{"formula": "(101̄1)-oriented hexagonal Ca₅Pb₃ surface", "sg": "P6₃/mcm", "case": "13.0 Å thick", "xc": "r²SCAN", "mean nearest-neighbour (NN) spacing [Å]": 3.178, "separation of the film's two opposite outermost atomic planes [Å]": 12.43, "min. internuclear distance [Å]": 3.083}
{"formula": "ZnSnO3", "sg": "Pnma", "xc": "r²SCAN", "density ρ [g cm⁻³]": 6.970, "mean nearest-neighbour (NN) spacing [Å]": 2.018, "a-axis length [Å]": 5.333, "b-axis lattice constant [Å]": 7.822, "c [Å]": 5.302, "average bond length from Sn to its 6 closest atoms [Å]": 2.073}
{"formula": "InAl4N2P3", "sg": "R3m", "case": "(11-20) surface, 3.6 Å film", "xc": "r²SCAN+rVV10", "ionization potential [eV]": 5.76}
{"formula": "GdCoC2", "sg": "Cc", "xc": "HSE06", "maximum atom-resolved spin moment [μB]": 7.055}
{"formula": "(100)-oriented orthorhombic Hg₃SSe₂ surface", "sg": "Cmc2₁", "case": "19.2 Å thick", "xc": "rev-vdW-DF2", "remark": "doubtful: it includes the strain energy of another functional's geometry", "specific surface energy [J/m2]": 0.25}
{"formula": "monoclinic IrO₅SrZn", "sg": "C2/c", "case": "neutral zinc-site vacancy (V_Zn), 32 atoms per supercell, pure elements as reference", "xc": "r²SCAN+D3(BJ)", "remark": "doubtful: it includes the strain energy of another functional's geometry", "formation energy [eV]": 4.38}
{"formula": "orthorhombic AuNi₈Pt₈Sc₄Zn₃", "sg": "Fmm2", "xc": "PET-OMat-S (machine-learned potential)", "volume per atom [Å3/atom]": 15.0}
{"formula": "MgCd2Zn4S7", "sg": "Cm", "case": "neutral S vacancy (site 3 of 7), 28-atom cell, from the pure elements", "xc": "WC", "remark": "doubtful: it includes the strain energy of another functional's geometry", "formation energy [eV]": 3.62}
{"formula": "rhombohedral AlP₃", "sg": "R3̄m", "xc": "r²SCAN+rVV10", "volume per atom [Å3/atom]": 17.0}
{"formula": "orthorhombic CdMg₃O₄", "sg": "Cmmm", "case": "sulfur-on-oxygen substitution (S_O) (next to 1 Cd and 5 Mg), 1 in every 16 substituted", "xc": "r²SCAN", "calculated widest band gap in the vicinity of the Fermi level [eV]": 2.865, "calculated electronic gap between occupied and empty levels [eV]": 2.865}
{"formula": "monoclinic Cd₂Zn₂₅", "sg": "Cm", "case": "far configuration", "xc": "r²SCAN+D3(BJ)+SOC", "remark": "doubtful: it includes the strain energy of another functional's geometry", "pair association energy (negative favors association) [eV]": -0.012}
{"formula": "PbPdF4", "sg": "I4/mcm", "xc": "MVS", "calculated electronic gap between occupied and empty levels [eV]": 1.202}